Task: estimate the HISS result for an O vacancy near the interface of Si4O5N2 on Si(001) (4.7 Å into the amorphous Si4O5N2 from interface 1, total charge 0, reaction: among the atoms of Si-Si + H2, a step that breaks H-H and forms Si-H and Si-H) (remark: one path at one site in one model; may include a change elsewhere in the stack; not checked against measurements).
Answer: reaction energy ΔEr (EFS − EIS) -3.06 eV